{"compound": "GaN:Sn (P6₃mc) with [Sn] = 9.2×10²⁰ cm⁻³ (2.08% of Ga sites)", "system": "periodically doped with neutral impurities, r2SCAN cell parameters from before doping, excluding SOC", "method": "LAK on r2SCAN geometries", "remark": "not checked against measurements", "Fermi energy referenced to the CBM (RBA, dopant-free host, same electron density) [eV]": 1.134, "N(EF) of the undoped host with rigid bands filled to the same electron concentration [per eV per cm³]": 1.7e+21}
{"compound": "the gas-phase reaction Ru(CH2CHCH2)2(cod) → Ru(CH2CHCH2)2 + cod", "system": "cod: 1,5-cyclooctadiene", "method": "PBE0-D3(BJ)", "remark": "not checked against measurements; a ground state's spin is unsure", "298 K enthalpy of reaction [kJ mol⁻¹]": 232.4, "ΔS_rxn (298 K, 1 bar) [J/(mol K)]": 236}
{"compound": "antiparallel bilayer ZrSe₂ halfway between the AbC AcB and AbC BaC stackings", "system": "4 GPa out-of-plane compression, bottom-to-top site notation, anions capitalized", "method": "r2SCAN+rVV10", "remark": "not checked against measurements", "stacking energy (enthalpy) referenced to AbC AcB [meV per unit cell]": 37.03, "vertical distance between the nearest atomic planes of adjacent layers [Å]": 2.853}
{"compound": "ordinary near-interface As–As bond in Al₂O₃/In₀.₅Ga₀.₅As(001) (As-terminated substrate)", "system": "1.2 Å into the In0.5Ga0.5As from interface 2, the lower As-terminated (001) face of In0.5Ga0.5As against Al2O3, at a site bonded to 1 Al + 1 As + 1 Ga + 1 In, Fermi level at the VBM of In0.5Ga0.5As", "method": "DFT-HSE06", "remark": "one site in one model; includes a wider rearrangement of the stack; not checked against measurements", "E_f(q = +1) relative to the neutral as-built site [eV]": 0.22}
{"compound": "amorphous In-Ga-Zn oxide (In:Ga:Zn = 2:1:2)", "system": "In atom (bonded to 5 O; to 6 O without the defect; 4.00 Å from the defect) at an O vacancy (charge +2; the missing O was bonded to 3 In; nearest metals In at 2.2 Å, In at 2.9 Å, In at 3.0 Å, Zn at 3.1 Å and Ga at 3.6 Å)", "method": "DFT-r2SCAN", "remark": "such values missed their lab check, which had only other elements; a learned potential made the glass; the sign means little, as η is near 1", "¹¹⁵In quadrupolar coupling constant C_Q [MHz]": 189, "asymmetry parameter η of the electric field gradient tensor": 0.90}
{"compound": "mixed OH- and H-terminated Ge(100)-(2×1), one of each on every dimer, OH all on one side of the dimer row", "system": "reaction O-H* + Hf(NEtMe)4 → O-Hf(NEtMe)3* + HNEtMe (first ligand exchange), 1.28 nm² surface cell", "method": "HSE06-D3(BJ)//r2SCAN+rVV10 with a ωB97M-V cluster correction", "remark": "r2SCAN+rVV10 missed its lab check on barriers; no saddle was found; the barrier from the intact adsorbed state is unknown", "overall activation energy, largest rise from any state to a later one, with desorption included [eV]": 0.75}
{"compound": "ZrO₂:Si (polar orthorhombic, Pca2_1) with Si on 6.25% of cation sites and 1.56% of O sites vacant, the vacancies uncompensated", "system": "fully relaxed (zero stress), one Zr₃₀Si₂O₆₃ SQS realization, single ferroelectric domain, Voigt axes 1 ∥ long lattice vector and 3 ∥ P counted from fluorite", "method": "DFT-HSE06", "remark": "not checked against measurements", "piezoelectric coefficient e33 [C/m2]": -1.49, "piezoelectric coefficient e31 [C/m2]": -1.76, "piezoelectric coefficient e32 [C/m2]": -1.34, "piezoelectric coefficient e15 [C/m2]": -0.28, "piezoelectric coefficient e24 [C/m2]": 0.62}
{"compound": "the aqueous cleavage of the In-As bond of InCl2(H2O)-AsH2 (a cluster model of InAs) by OH⁻", "system": "3 further explicit waters, etchant at 1 mol/L, hydrolysis", "method": "LC-ωPBE-D3(BJ)/SMD//B3LYP-D4", "remark": "this method missed its lab check; the metal has fewer neighbors than in many solids, so may react far more easily than its film; the metal may hold too few waters; ωB97M-V's barriers on metals are below measured ones", "Δ‡G at 25 °C (greatest increase from the reactants or any preceding local minimum) [kJ mol⁻¹]": 103.1, "log10 k (Eyring, per bond, k in s⁻¹, 25 °C, 1 M etchant)": -5.3}
{"compound": "the gas-phase reaction RuCp2 + HF → RuCpF + CpH", "method": "transition-state theory on ωB97M(2)//PBE0-D3(BJ)", "remark": "not checked against measurements; the saddle lies below the separated products; the barrier from the reactants' complex may be much higher", "lg(k′/s⁻¹) at 200 °C and 100 Pa coreactant partial pressure, pseudo-first-order": -20.7, "lg(k′/s⁻¹) at 300 °C and 100 Pa coreactant partial pressure, pseudo-first-order": -15.3, "lg(k′/s⁻¹) at 400 °C and 100 Pa coreactant partial pressure, pseudo-first-order": -11.6}
{"compound": "L12 Pd₃Sc", "space_group": "Pm3̄m, cubic", "method": "RPBE + Boltzmann transport with electron-phonon scattering", "remark": "the same calculation in r2SCAN missed its lab check", "phonon-limited electrical resistivity at 295 K [micro-ohm cm]": 12.5, "phonon-limited electron mean free path at 295 K, calculated as ρλ divided by the phonon-limited resistivity [nm]": 9.91}
{"compound": "wurtzite-type GaN with magnesium substituted on 8.33% and niobium on 4.17% of the cation sites", "system": "single-domain, fully relaxed Ga₄₂Mg₄Nb₂N₄₈ supercell, one special quasi-random structure", "method": "DFT-PBEsol", "remark": "not checked against measurements", "elastic constant C11 [GPa]": 314, "elastic constant C12 [GPa]": 124, "elastic constant C13 [GPa]": 97, "elastic constant C33 [GPa]": 333, "elastic constant C44 [GPa]": 83}
{"compound": "gaseous Ru(iPr-fmd)2", "system": "iPr-fmd: N,N'-diisopropylformamidinato", "method": "PBE0-D3(BJ)", "Ru-N internuclear separation (center-ligand) [Å]": 2.078, "central Ru atomic charge from intrinsic atomic orbitals [e]": 0.68, "atoms-in-molecules (AIM) charge of the central Ru atom [e]": 0.98}
{"compound": "aqueous [TeO(C₂H₄NO₂)(OH)₄]⁻ ion", "system": "octahedral, singlet, ligand bound by 1 amine N; ligand, in any protonation state: glycinate", "method": "ωB97M-V/SMD//B3LYP-D4 with no outer waters", "Te IAO atomic charge [e]": 2.74, "intrinsic atomic orbital charge on the glycinate ligand [e]": -0.55, "average OH ligand charge (IAO) [e]": -0.51, "q_IAO(O_oxo) [e]": -1.14, "highest IAO charge on any H atom [e]": 0.409}
{"compound": "TiCl₄* + SiH₃* → TiCl₃* + SiH₃Cl* on C54-TiSi₂(111) (Si termination)", "method": "harmonic transition-state theory on optB88-vdW//rev-vdW-DF2", "remark": "the same calculation in rev-vdW-DF2 missed its lab check on barriers; further bonds break past the saddle", "log10 of the forward reaction rate per site in s⁻¹ at unit coverages and 200 °C": 7.6, "log10 of the forward reaction rate per site in s⁻¹ at unit coverages and 300 °C": 8.3, "log10 of the forward reaction rate per site in s⁻¹ at unit coverages and 400 °C": 8.8}
{"compound": "bare Cu(111)", "system": "surface Cu atom (bonded to 9 Cu, and to F of the adsorbate; level with the adsorbate-free surface's top heavy atom; one of 4 alike) beside reacted F2 (split into 2 × F (on Cu)), coverage 1.14 per nm²", "method": "r2SCAN ΔSCF on r2SCAN+rVV10 geometries", "remark": "its lab check passed, but had no case like this; other products may be lower", "EB(Cu 2p3/2) (EF = 0, calibrated to one experimental line) [eV]": 932.35, "Cu 2p3/2 binding energy shift relative to the substrate peak [eV]": -0.45, "initial-state contribution to the Cu 2p3/2 core-level shift relative to the substrate peak [eV]": -0.51, "Cu 2p3/2 core-level shift from the substrate line (final-state part only) [eV]": 0.06}
{"compound": "CF₂ on amorphous SiO₂ with 4.1 OH/nm²", "system": "coverage 0.69 per nm², reacted: its C on 1 O and 1 Si, inserted into a surface bond, and in the surface 1 Si-O bond opened", "method": "rev-vdW-DF2//r2SCAN+rVV10", "remark": "the same calculation in r2SCAN+rVV10 missed its lab check; one small patch, and a learned potential made the glass; the surface is metastable, as it has a lower form; other products may be lower", "energy of reactive adsorption from the gas phase, negative for exothermic adsorption [eV]": -1.60}
{"compound": "amorphous InZnO_x (In/Zn = 1/3)", "system": "O atom (bonded to 4 Zn at 1.93 to 2.04 Å), defect-free, melt-quenched sample 4", "method": "HSE06 on r2SCAN geometries", "remark": "such values missed their lab check; a learned potential made the glass; the sign means little, as η is near 1", "NQCC C_Q for ¹⁷O [MHz]": 1.48}
{"compound": "HfO₂ with the monoclinic P21/c crystal structure", "system": "+3% biaxial strain relative to the polar phase's (001) plane, lowest-energy orientation for this phase", "method": "r2SCAN+rVV10", "mean Z* of Hf [e]": 5.13, "mean Z* of O [e]": -2.56}
{"compound": "gas-phase dissociative electron attachment e⁻ + P(iPr)Cl2 → P(iPr)Cl⁻ + Cl", "method": "CCSD(T)//ωB97X-D3(BJ)", "remark": "not checked against measurements", "minimum energy thermochemically required for the reaction at 0 K [eV]": 2.15}
{"compound": "InGaZnO₄ with an amorphous structure", "system": "O atom (bonded to 3 In; 3.45 Å from the defect) at an O vacancy (charge 0; the missing O was bonded to 3 In and 1 Zn; nearest metals Zn at 1.6 Å, In at 1.6 Å, In at 2.3 Å, In at 2.5 Å and Ga at 3.6 Å)", "method": "DFT-r2SCAN", "remark": "not checked against measurements; a learned potential made the glass; with the core hole its sign may differ", "initial-state oxygen 1s core-electron binding energy minus its mean value in the film without defects [eV]": -0.31, "O 1s BE shift (initial state only, same atom, defective minus pristine) [eV]": 0.12}
{"compound": "MoO₂Cl₂(a) → MoO₂Cl(a) + Cl(a) on the Mo(110) surface with a preadsorbed oxygen density of 6.2 atoms/nm²", "system": "surface cell area 1.12 nm²", "method": "harmonic transition-state theory on optB88-vdW//rev-vdW-DF2", "remark": "the same calculation in rev-vdW-DF2 missed its lab check on clean surfaces' barriers; the layer rearranges into a higher form than its reference, and a lower one may exist; no saddle, and the path may rise further; may be too fast, as any rise to the separated fragments isn't counted", "log₁₀ of the reaction probability per gas-surface collision at 300 °C, without blocking by the layer": 0.0}
{"compound": "N dangling bond (backed by three Ga) with O in place of the N near the interface of Al2SiO5 on GaN(0001)", "system": "in the GaN, 1.2 Å away from interface 2 with Al₂SiO₅, nitrogen face (0001̄)", "method": "HISS", "remark": "one site in one model; shallow levels aren't counted", "most stable defect charge state with the Fermi energy at the valence-band maximum of GaN [e]": 2, "stable defect charge state at EF = EC of GaN [e]": 0.00}
{"compound": "amorphous oxide with a metal composition of In:Ga:Zn = 3:1:1", "system": "Ga atom (neighbours O at 1.82, 1.84 and 1.94 Å; H at 1.56 Å; nearest metal In at 3.05 Å; 1.56 Å from the defect) at interstitial H (charge -1; as H on metal; nearest metals Ga at 1.6 Å, Ga at 2.1 Å, Ga at 3.1 Å, In at 3.2 Å and In at 3.2 Å)", "method": "LAK on r2SCAN geometries", "remark": "such values missed their lab check; a learned potential made the glass; usually not the lowest form at this charge", "quadrupole interaction constant C_Q of the ⁷¹Ga nucleus [MHz]": 24.5, "asymmetry parameter η of the electric field gradient tensor": 0.58}
{"compound": "gas-phase dissociative ionization e⁻ + ZnEt(OSiH3) → Zn(OSiH3) + C2H5⁺ + 2 e⁻", "method": "r2SCAN-D4//ωB97X-D3(BJ)", "remark": "not checked against measurements", "minimum energy thermochemically required for the reaction at 0 K [eV]": 11.08}